1. pristine W(110), surface W atom (bonded to 10 W, and to Si of the adsorbate; 0.1 Å above the adsorbate-free surface's top heavy atom) beside reacted SiH2I2 (split into SiH2 (on W) and 2 × I (on W)), θ = 0.88 nm⁻²: r²SCAN+rVV10 (remark: other products may be lower) min. W-W bond distance 2.72 Å, longest W–W bond length 3.19 Å, bond length between surface W and adsorbate Si 2.67 Å